a-InGaZnO (In:Ga:Zn = 2:3:1), O atom (bonded to 2 In and 2 Ga; 2.60 Å from the defect) at an O vacancy with one H 5.5 Å away (charge +1; as H on metal; the missing O was bonded to 1 In and 2 Ga; the metals nearest to the vacant site are Ga at 1.8 Å, Ga at 2.1 Å, In at 2.3 Å, Ga at 2.8 Å and Ga at 3.3 Å) by HSE06 on r2SCAN geometries (remark: such values missed their lab check; a learned potential made the glass; the sign means little, as η is near 1) → ¹⁷O quadrupolar coupling constant C_Q 3.70 MHz
a-InGaZnO (In:Ga:Zn = 2:1:3), O atom (bonded to 2 In and 2 Ga; 3.21 Å from the defect) at an O vacancy (charge 0; the missing O was bonded to 1 In and 3 Zn; nearest metals In at 1.4 Å, Zn at 1.9 Å, Zn at 2.0 Å, Zn at 2.2 Å and Zn at 3.2 Å) by r2SCAN meta-GGA (remark: such values missed their lab check; a learned potential made the glass) → ¹⁷O quadrupolar coupling constant C_Q -3.50 MHz, asymmetry parameter of the nuclear quadrupole interaction 0.70
amorphous GaZnO_x (Ga/Zn = 1/5), O atom (bonded to 4 Zn at 1.92 to 2.12 Å), pristine, quenched model 4 by r2SCAN with semicore states (remark: such values missed their lab check; a learned potential made the glass) → ¹⁷O quadrupolar coupling constant C_Q 1.54 MHz
a-InGaZnO (In:Ga:Zn = 1:3:2), O atom (bonded to 1 In and 2 Ga; 3.38 Å from the defect) at an O vacancy (charge +2; the missing O was bonded to 2 Ga; nearest metals Ga at 1.6 Å, Ga at 2.7 Å, Zn at 2.8 Å, Ga at 3.1 Å and In at 3.5 Å) by r2SCAN meta-GGA (remark: such values missed their lab check; a learned potential made the glass; includes a lasting rearrangement of the glass) → ¹⁷O quadrupolar coupling constant C_Q 5.51 MHz, asymmetry parameter of the nuclear quadrupole interaction 0.55
amorphous InZnO_x (In/Zn = 5/1), O atom (bonded to 3 In; 3.09 Å from the defect) at an O vacancy (charge +2; the missing O was bonded to 3 In; nearest metals In at 2.3 Å, In at 2.4 Å, In at 2.4 Å, In at 3.2 Å and In at 3.5 Å) by r2SCAN meta-GGA (remark: such values missed their lab check; a learned potential made the glass) → ¹⁷O quadrupolar coupling constant C_Q 4.81 MHz, asymmetry parameter of the nuclear quadrupole interaction 0.13
amorphous Ga-Zn oxide (Ga:Zn = 1:2), O atom (bonded to 1 Ga and 2 Zn at 1.83 to 2.01 Å), defect-free, quenched sample 6 by r2SCAN with semicore states (remark: such values missed their lab check; a learned potential made the glass) → ¹⁷O quadrupolar coupling constant C_Q 3.95 MHz
non-crystalline Ga$_{2}$O$_{3}$, O atom (bonded to 3 Ga; 3.57 Å from the defect) at an O vacancy (charge +2; the missing O was bonded to 3 Ga; nearest metals Ga at 1.6 Å, Ga at 2.5 Å, Ga at 2.7 Å, Ga at 3.2 Å and Ga at 3.3 Å) by LAK on r2SCAN geometries (remark: such values missed their lab check; a learned potential made the glass) → ¹⁷O quadrupolar coupling constant C_Q 6.29 MHz
amorphous GaZnO_x (Ga/Zn = 5/1), O atom (bonded to 2 Ga and 1 Zn; 2.80 Å from the defect) (the lower in coupling of 2 such) at interstitial H (charge -1; as H on metal; nearest metals Zn at 1.6 Å, Ga at 1.8 Å, Ga at 2.7 Å, Ga at 2.8 Å and Ga at 2.8 Å) by HSE06 on r2SCAN geometries (remark: such values missed their lab check; a learned potential made the glass; usually not the lowest form at this charge) → ¹⁷O quadrupolar coupling constant C_Q 4.84 MHz